Calculated properties

| formula | space group | system | method | remark | result |
|---|---|---|---|---|---|
| ZnSnCdO3 | P4mm, No. 99 | - | DFT (r2SCAN) | - | electron effective mass 0.32 m0 |
| SnSrN2 | P4/nmm, No. 129 | pressurized to 20 GPa | DFT (r2SCAN) | doubtful | harmonic mean of the directional hole effective masses 0.880 m0 |
| MoSeTe | P6_3mc, No. 186 | - | HSE06@PBE | - | calculated minimum vertical band gap 1.701 eV |
| NbHfP2 | P-3m1, No. 164 | P-3m1 ordering, 25% unlike pairs | PET-MAD-S 1.6 (machine-learned potential) | - | bulk elastic modulus 155 GPa |